Simulation summary

Crystal	Symmetry	System	Functional	Remark	Result	experiment
CuAlGe	F-43m	-	r2SCAN	-	formation energy -0.07 eV/atom	-
CuS2C2O6F6	P-1	sheet, 1 layer	rVV10	-	net magnetization 0.06 μB/atom	-
Na2LiRhH6	Fm-3m	(110) facet, 5.1 Å film	HSEsol	-	calculated direct band gap 4.488 eV	-
Sc5GeSe5	C2/m	-	PET-OMat-S (machine-learned potential)	-	average volume per atom 22.3 Å3/atom	-
Zr8Sn	-	(110) surface slab, about 14 Å thick ({100} on the underlying cubic axes), with Ti for the outermost Zr	HSE06	doubtful	vacuum work function 3.54 eV	-
2H-ScCuO2	-	iron replacing scandium, 1 in 8	HSE06	-	calculated largest E_g near the Fermi energy 2.399 eV; calculated HOMO-LUMO energy gap ΔE_HL 2.399 eV; M_tot per cell 5 Bohr magnetons; maximum local spin moment 4.195 Bohr magnetons	undoped ScCuO2 (phase not stated): optical gap = 3.3 eV
Sr4Zn2Sb3P	Cm	-	PBEsol	-	average volume per atom 29.3 Å3/atom	-
Ge2OF4	Cc	neutral vacancy on the oxygen sublattice, 28-atom cell	HSE06	-	calculated largest E_g near the Fermi energy 4.651 eV; calculated HOMO-LUMO energy gap ΔE_HL 4.651 eV	-